{"formula": "bare Ru(0001) versus amorphous HfO2 with 6.7 OH per nm²", "case": "initial uptake of dichlorobis(cyclopentadienyl)hafnium after the inhibitor (dimethylamino)trimethylsilane (100 Pa; a layer with a one-molecule gap in each cell wherever it stays), precursor at 10 Pa", "xc": "transition-state theory on rev-vdW-DF2//r2SCAN+rVV10 (no better than guessing on published processes)", "remark": "this method missed its lab check on sticking probabilities; first steps on ideal surfaces, not a film's selectivity; one patch of a glass that a learned potential made; the limits are for a further step that takes 1 s or no time; this approach missed its lab check on selectivity; uptake on HfO2 is rough; uptake on Ru(0001) is rough", "lower limit of log10 of the uptake rate on Ru(0001) over that on HfO2 (150 °C)": 11.4, "lower limit of log10 of the uptake rate on Ru(0001) over that on HfO2 (250 °C)": 6.6, "upper limit of log10 of the uptake rate on Ru(0001) over that on HfO2 (150 °C)": 12.7, "upper limit of log10 of the uptake rate on Ru(0001) over that on HfO2 (250 °C)": 11.1}